DFT results

* HfRuGe (Pnma), no spin: r²SCAN density 11.87 g/cm³, cohesive energy 6.27 eV/atom, states at Fermi level 0.20 per eV per atom